Calculated properties

We ran r²SCAN on interstitial Au in α-TeO2 (space group P41212) and found that its QTAIM charge of the Au atom with the defect in the +3 charge state is 0.96 e, its QTAIM charge of the Au atom with the defect in the +2 charge state is 0.76 e, its QTAIM charge of the Au atom with the defect in the +1 charge state is 0.45 e and its QTAIM charge of the Au atom with the defect in the -1 charge state is 0.08 e.